Calculated properties

Q: What does r²SCAN give for Rh3NiFe8 (P4/mmm, no. 123)?
A: The site magnetic moment (max.) is 3.23 Bohr magnetons, the μ0M is 2.14 T, the unsigned degree of spin polarisation at EF is 60 % and the lowest energy among non-FM spin configurations, referenced to FM is 31 meV per magnetic atom.

Task: estimate the r2SCAN+rVV10 result for zinc germanium diarsenide (ZnGeAs2) (P-4m2, no. 115).
Answer: density ρ 5.37 g/cm³, cohesive energy Ec 3.16 eV/atom and N(EF) 0.023 per eV per atom
As measured, ZnGeAs2 (chalcopyrite, I-42d) has a density of 5.32 g/cm³.

Task: estimate the r²SCAN result for RuRe14W (P-6m2, no. 187).
Answer: K0 376 GPa

Q: What does HSE06 give for CuAgB2S4 (I-4, no. 82)?
A: The E_form is -0.4 eV/atom.

Task: estimate the r²SCAN result for InCo2Sc (Fm-3m, no. 225).
Answer: rigidity modulus 75 GPa and E-modulus 181 GPa

Task: estimate the r²SCAN result for Ti6AlMgN8 (Fm-3m, no. 225).
Answer: spectral width of the transparent region above the lowest plasmon frequency 0.00 eV, width of the spectral range with hyperbolic behavior 0.00 eV, C* (CIE L*C*h) 33, CIELAB lightness 53, CIELAB red–green component 33 and b* value 3

Q: What does r2SCAN+rVV10 give for Ag3PSe4 (P21212, no. 18)?
A: The magnetic moment is 0.0 Bohr magnetons per atom.

Q: What does r²SCAN give for AlGaZnO4 (Imma, no. 74)?
A: The rigidity modulus is 98 GPa and the E-modulus is 253 GPa.

Q: What does r2SCAN+U give for CaTi4O8 (P-1)?
A: The density ρ is 3.45 g/cm³ and the E_hull (compound itself excluded from the hull) is 76 meV/atom.

Task: estimate the r2SCANh result for Sn2Ga3Lu4CsO15 (P3, no. 143).
Answer: E_form -2.7 eV/atom

Task: estimate the r2SCAN+rVV10 result for Mo3Zr3Sb4Te10 (R3m, no. 160).
Answer: density ρ 7.92 g/cm³ and cohesive energy Ec 4.08 eV/atom

Q: What does HSE06 give for TlRbS2 (I4/mcm, no. 140)?
A: The theoretical direct band gap is 2.36 eV and the theoretical energy gap including spin-orbit interaction is 2.34 eV.

Q: What does Ziman's formula (on r2SCAN's electron-phonon coupling, with PBEsol's spin-orbit correction) give for ZnPtSc2 (Fm-3m, no. 225) (spin-orbit: if heavy)?
A: The temperature coefficient of the phonon-limited resistivity at room temperature (r2SCAN, with any spin-orbit correction) is 0.348 % per K.

Task: estimate the anisotropic Eliashberg theory in r2SCAN result for Al2PtSc (Cmcm, no. 63).
Answer: superconducting transition temperature from anisotropic Eliashberg theory with the r2SCAN functional 0.0 K

Task: estimate the r²SCAN result for BeB2O4 (I-42d, no. 122).
Answer: density ρ 3.42 g/cm³ and cohesive energy Ec 6.52 eV/atom

Q: What does r²SCAN give for HfZnN2 (Pna21, no. 33)?
A: The theoretical direct band gap is 3.49 eV.